{"formula": "4Ha-TaSe2", "case": "Br dopant on a Se site (Br_Se) (site 1 of 4), substitution level 1/24", "xc": "rVV10", "density of states within about 0.4 eV of the Fermi level [states/eV per atom]": 0.664}
{"formula": "orthorhombic Cu2HgGeSe2Te2", "sg": "Fmm2", "case": "neutral vacant Ge site (Va_Ge), 32-atom simulation cell, with respect to the elemental phases", "xc": "DFT (r2SCAN)", "formation energy [eV]": 1.7}